Computed values

Ag₃KRb₂P₂ in R-3m
functional: HSE06 hybrid DFT
calculated least direct gap: 2.02 eV
calculated band gap with spin-orbit coupling: 1.99 eV